DFT results

Task: estimate the DFT (r2SCAN) result for H_i near the a-SiO2/a-InGaZnO4 interface (host a-InGaZnO4, depth from interface 1: 0.9 Å, bonded neighbors: 1 O at q = +1, 2 Ga at q = -1) (remark: one site in one model; shallow levels aren't counted).
Answer: stable charge across the gap of amorphous InGaZnO4 1 e

Task: estimate the TASK result for vacant O site near the boundary between non-crystalline Al2O3 and non-crystalline InGaZnO4 (site in the amorphous Al2O3 film, 5.1 Å off interface 2, CN = 3 (Al)) (remark: one site in one model; shallow levels aren't counted; includes a wider rearrangement of the stack; a lower structure may be missing).
Answer: stable charge across the gap of amorphous InGaZnO4 2 e